First-principles data

Q: What does r2SCAN give for CoHf2Rh (P4/mmm)?
A: The mean Bader charge (Hf) is 1.48 e, the mean Bader charge (Co) is -1.30 e and the mean Bader charge (Rh) is -1.66 e.